{"formula": "gaseous Co(vtms)(CO)2(NO)", "case": "name: dicarbonyl(nitrosyl)(vinyltrimethylsilane)cobalt", "xc": "ωB97M-V//ωB97X-D3(BJ)", "remark": "not checked against measurements; the double hybrid and the other functionals disagree; spin-contaminated", "vertical electron affinity [eV]": 0.44}
{"formula": "O_i defect in amorphous In-Ga oxide, cation ratio In:Ga = 2:1", "case": "site hosting a peroxide anion at net defect charge 0, cation–O distances 1.92 Å (Ga) and 2.18 Å (In) for one atom, 2.15 and 2.26 Å (both In) for the other", "xc": "DFT-HSE06", "remark": "a learned potential made the glass; not checked against measurements, and a related check on crystals missed; a single hole may be bound too weakly; one site in one model", "effective correlation energy U [eV]": -0.93}
{"formula": "amorphous oxide with a metal composition of In:Ga:Zn = 3:2:1", "case": "O atom (bonded to 2 In and 2 Ga; 2.62 Å from the defect) at an O vacancy holding one H (charge -1; as H on metal; the missing O was bonded to 2 In, 1 Ga and 1 Zn; nearest metals Ga at 1.9 Å, Zn at 2.1 Å, In at 2.2 Å, In at 2.4 Å and In at 3.6 Å)", "xc": "HSE06 on r²SCAN geometries", "remark": "such values missed their lab check; a learned potential made the glass; it may ionize in a larger cell; metals trap two of the electrons, and in HSE06 such forms are almost never as stable as charge +1", "quadrupole coupling C_Q of ¹⁷O [MHz]": -2.07}
{"formula": "transition state of the gas-phase protolysis Ru(CH3)Cp(CO)2 + N2H4 → Ru(NH2NH)(CH3)(CO)2 + CpH", "case": "along the singlet reaction coordinate", "xc": "ωB97X-D3(BJ)", "Ru-C distance (breaking bond) [Å]": 2.56, "Ru-C Mayer bond order (breaking bond)": 0.56, "H-N distance (breaking bond) [Å]": 1.36, "H-N Mayer bond order (breaking bond)": 0.32, "Ru-N distance (forming bond) [Å]": 2.06, "Ru-N Mayer bond order (forming bond)": 0.93}
{"formula": "Ga-Zn-O in the amorphous phase (Ga:Zn at. ratio 1:2)", "case": "O atom (bonded to 2 Ga and 1 Zn at 1.88 to 1.94 Å), defect-free quenched configuration #4", "xc": "LAK on r²SCAN geometries", "remark": "such values missed their lab check; a learned potential made the glass", "quadrupole coupling C_Q of ¹⁷O [MHz]": 4.99}
{"formula": "amorphous oxide with a metal composition of In:Ga:Zn = 1:4:1", "case": "Zn atom (neighbours O at 1.90, 1.94, 1.96 and 2.00 Å; nearest metal Ga at 2.88 Å), defect-free quenched configuration #6", "xc": "LAK ΔSCF on r²SCAN geometries", "remark": "not checked against measurements; a learned potential made the glass", "core-level Zn 2p binding-energy shift (relative to its element's mean in the defect-free film) [eV]": -0.10}
{"formula": "gaseous NiPr", "case": "name: isopropylnitrene", "xc": "G0W0@ωB97X-D3(BJ)//ωB97X-D3(BJ)", "remark": "not checked against measurements", "binding energy of occupied level 1 (counted from the highest, with levels of like energy grouped) [eV]": 10.7, "binding energy of occupied level 2 (counted from the highest, with levels of like energy grouped) [eV]": 11.7, "binding energy of occupied level 3 (counted from the highest, with levels of like energy grouped) [eV]": 12.8, "binding energy of occupied level 4 (counted from the highest, with levels of like energy grouped) [eV]": 13.0, "binding energy of occupied level 5 (counted from the highest, with levels of like energy grouped) [eV]": 13.4, "binding energy of occupied level 6 (counted from the highest, with levels of like energy grouped) [eV]": 13.7}
{"formula": "wurtzite ZnO", "sg": "P6_3mc", "case": "Li_{Zn}–Ag_{Zn} complex, charge -1, spin 1/2, about Cs symmetry, nucleus: O with 2 Zn at 1.92 Å, 1 Ag at 2.02 Å and 1 Li at 2.09 Å, 2.02 Å from the atom with the most spin", "xc": "r²SCAN on HSE06 geometries", "quadrupole coupling eQVzz/h of ¹⁷O [MHz]": -3.91, "net spin on the atom (in its Voronoi cell) [electrons]": 0.226}
{"formula": "β-Si3N4(0001) with surface densities of 6.0 nm⁻² for OH and 6.0 nm⁻² for NH", "case": "ordered monolayer of the silanetriol C6H3F5O3Si (O-H* + R-Si(OH)3 → O-Si(OH)2R* + H2O, R = pentafluorophenyl)", "xc": "rev-vdW-DF2", "remark": "this kind of calculation missed its lab check; the silanes aren't cross-linked", "packing density with the lowest energy per molecule (out of 2 and 4) [molecules/nm²]": 2.00}
{"formula": "α-cristobalite SiO2(101) surface with 4.9 F atoms per nm²", "case": "Cl atom (bonded to Ta; Cl-Ta 2.23 Å) of intact adsorbed TaCl5, adsorbate coverage of 0.61 per nm²", "xc": "PBEsol ΔSCF on r²SCAN+rVV10 geometries", "remark": "its lab check passed, but had no case like this", "core-level Cl 2p3/2 binding energy (from the vacuum level of the adsorbate-free surface, calibrated to one measured line) [eV]": 206.02}
{"formula": "cubic diamond (C)", "case": "C_{i}–Sn_{C} complex, charge -2, Cs symmetry, local vibrational mode: the 3rd highest of 6 found about its light atoms, mostly of atoms other than the defect's C", "xc": "DFT-r2SCAN", "remark": "the defect has a further local mode, which wasn't calculated", "isotope shift of the harmonic wavenumber (¹³C in place of ¹²C at a C 1.38 Å from the defect's C) [cm-1]": -25.2}
{"formula": "MgZn3Se4", "sg": "P-43m", "case": "Ru on Mg's site, an ordered alloy", "xc": "DFT-HSE06", "highest stable charge [e]": 2, "lowest stable charge [e]": -1}
{"formula": "SiH3 adsorbed at 9.7 CO nm⁻² precoverage on the Si-terminated tetragonal MoSi2(112) surface", "case": "surface cell area 1.24 nm²", "xc": "rev-vdW-DF2", "remark": "the surface itself rearranges; the layer rearranges into a lower form than its reference; an adsorbed state may be short-lived; the layer has a lower arrangement that the search missed; may include a further rebuilding of the surface", "net Bader charge on the adsorbate [e]": 0.33, "work function change on adsorption [eV]": -0.20, "highest harmonic wavenumber of the adsorbate [cm-1]": 2223}
{"formula": "In-Zn-O in the amorphous phase (In:Zn at. ratio 2:1)", "case": "Zn atom (bonded to 3 O; to 4 O without the defect; 3.25 Å from the defect) at interstitial H (charge -1; as a hydroxyl; nearest metals In at 2.2 Å, In at 2.5 Å, Zn at 2.5 Å, In at 2.9 Å and Zn at 3.2 Å)", "xc": "LAK on r²SCAN geometries", "remark": "such values missed their lab check; a learned potential made the glass; it may ionize in a larger cell; metals trap two of the electrons, and in HSE06 such forms are almost never as stable as charge +1", "quadrupole coupling C_Q of ⁶⁷Zn [MHz]": 49.9}
{"formula": "the reaction CHOH* → CH* + OH* on Al/Ru-terminated RuAl(110)", "xc": "harmonic transition-state theory on RPBE//rev-vdW-DF2", "log10 of the forward rate constant in s⁻¹ (200 °C)": 12.9, "log10 of the forward rate constant in s⁻¹ (300 °C)": 12.9, "log10 of the forward rate constant in s⁻¹ (400 °C)": 12.9, "log10 of the backward rate constant in s⁻¹ (300 °C, per site at unit coverages)": 3.0}
{"formula": "near-interface N dangling bond back-bonded to two Si and one Ga for Si3N4 on polar Al0.25Ga0.75N faces", "case": "1.5 Å into the amorphous Si3N4 from interface 1, the metal face, (0001), of Al0.25Ga0.75N against Si3N4, total charge 0, reaction: N-H + H′2 → N-H′ + HH′", "xc": "HSE06 + transition-state theory with a kT/h prefactor", "remark": "one path at one site in one model; not checked against measurements", "log10 of the zero-point-corrected forward rate per second (at 125 °C)": -4.7, "log10 of the zero-point-corrected forward rate per second (at 400 °C)": 2.7, "log10 of the zero-point-corrected reverse rate per second (at 125 °C)": -4.7, "log10 of the zero-point-corrected reverse rate per second (at 400 °C)": 2.7}
{"formula": "cleavage of the Si–O bond by aqueous NH2O⁻ in the Si(OSiH3)2(OH)-OSiH3 cluster model of SiO2", "case": "3 added explicit waters, c(etchant) = 1 mol/L, along the associative path", "xc": "ωB97M-V/SMD//B3LYP-D4", "remark": "this method missed its lab check", "Gibbs energy of the second intermediate relative to the separated reactants (adduct, 25 °C) [kJ/mol]": 17.5}
{"formula": "tetragonal ZrO2", "sg": "P4_2/nmc", "case": "tetragonal phase, tensile loading in the [100] direction, all other stress components relaxed", "xc": "DFT-r2SCAN", "remark": "past the first instability in r2SCAN", "distance between the Zr-O neighbours that the load stretches most (at 32.5% tensile strain) [Å]": 3.387, "distance between the Zr-O neighbours that the load stretches most (at 35% tensile strain) [Å]": 3.427, "distance between the Zr-O neighbours that the load stretches most (at 37.5% tensile strain) [Å]": 3.469, "distance between the Zr-O neighbours that the load stretches most (at 40% tensile strain) [Å]": 3.505}
{"formula": "the third transition state in the aqueous cleavage of the In-O bond of In(OH)2(H2O)-OSi(OH)3 (a cluster model of a silicate of In) by H3PO4", "case": "3 further explicit waters, etchant at 1 mol/L, a path on which the metal first binds the new group; at this point: In-O breaks", "xc": "ωB97M-V/SMD//B3LYP-D4", "In-O Wiberg bond order (bond to the leaving group)": 0.16, "intrinsic atomic orbital charge on the central In [e]": 1.56, "intrinsic atomic orbital charge on the leaving O [e]": -0.90}
{"formula": "aqueous oxidation of the Si-Ge bond of Si(OH)-Ge at a corner of a ten-atom cage cut from silicon and capped with H, as on a (111) face, with Si elsewhere (a cluster model of SiGe) by H2O2", "case": "microsolvated by 3 additional H2O, c(etchant) = 1 mol/L, oxidation in multiple steps", "xc": "LC-ωPBE-D3(BJ)/SMD//B3LYP-D4", "remark": "this method missed its lab check; ωB97M-V's barriers for Ge and SiGe are far above those from measured etch rates", "Gibbs energy barrier at 25 °C (largest rise from the reactants or any minimum reached first) [kJ/mol]": 114.7, "log10 of the Eyring rate per bond in s⁻¹ (25 °C, 1 mol/L of etchant)": -7.3}
{"formula": "gaseous V(O)Et3", "case": "name: triethyloxovanadium", "xc": "binary-encounter-Bethe (BEB) theory on Hartree-Fock orbitals with an ωB97M-V threshold", "remark": "not checked against measurements", "total electron-impact ionization cross section at 70 eV [Å²]": 21.1, "total electron-impact ionization cross section at 100 eV [Å²]": 20.9, "total electron-impact ionization cross section at 200 eV [Å²]": 16.9, "total electron-impact ionization cross section at 500 eV [Å²]": 10.1, "total electron-impact ionization cross section at 1000 eV [Å²]": 6.14}
{"formula": "Si(001)–Si2N2O interface", "case": "N atom (bonded to 3 Si at 1.74 to 1.80 Å; 1.5 Å from the defect's centre; 4.6 Å into the amorphous Si2N2O from the interface) at an N vacancy (charge +1; 4.6 Å into the amorphous Si2N2O from the interface) in a stack", "xc": "r²SCAN ΔSCF on HSE06 geometries", "remark": "atoms' shifts narrowly missed their lab check; one small model of the interface", "core-level N 1s binding-energy shift (relative to the mean line inside the amorphous Si2N2O without the defect) [eV]": 0.57}
{"formula": "In-Ga-O in the amorphous phase (In:Ga at. ratio 3:1)", "case": "O atom (bonded to 3 In and 1 Ga; 3.10 Å from the defect) at an O vacancy (charge 0; the missing O was bonded to 2 In and 2 Ga; nearest metals Ga at 1.5 Å, Ga at 1.7 Å, In at 2.5 Å, In at 2.7 Å and In at 3.6 Å)", "xc": "HSE06 on r²SCAN geometries", "remark": "such values missed their lab check; a learned potential made the glass", "quadrupole coupling C_Q of ¹⁷O [MHz]": -1.36}
{"formula": "aqueous Si-O bond scission in Si(NH2)2(OH)-OSiH3, a silicon oxynitride cluster, by 2 HF", "case": "3 additional explicit water molecules, 1 M preassociated etchant, associative pathway", "xc": "LC-ωPBE-D3(BJ)/SMD//B3LYP-D4", "remark": "this method missed its lab check", "Gibbs energy of the reactant complex relative to the separated reactants (25 °C) [kJ/mol]": -12.5, "Gibbs energy of the first transition state relative to the separated reactants (Si-F forms and H transfer, 25 °C) [kJ/mol]": 13.8, "Gibbs energy of the first intermediate relative to the separated reactants (adduct, 25 °C) [kJ/mol]": -43.5, "Gibbs energy of the second transition state relative to the separated reactants (2 H transfers, 25 °C) [kJ/mol]": -35.6, "Gibbs energy of the second intermediate relative to the separated reactants (adduct, 25 °C) [kJ/mol]": -75.0, "Gibbs energy of the third transition state relative to the separated reactants (Si-O forms and H transfer, 25 °C) [kJ/mol]": -29.4}